DFT results

DFT (r2SCAN) run on triclinic Ba3NbO6 in P1, no. 1 (remark: has imaginary modes) finished: frequency of the most unstable phonon mode = -12 1/cm, highest lattice vibrational frequency = 740 1/cm, highest zone-centre LO frequency = 738 1/cm